According to r²SCAN+SOC, Ti3WPd2 in Cmmm has a D(E) averaged from about 0.2 eV below to about 0.2 eV above EF of 0.908 states/eV per atom.
At the GW (G0W0 from r²SCAN) level, gamma-C2S shows a calculated band gap of 6.74 eV.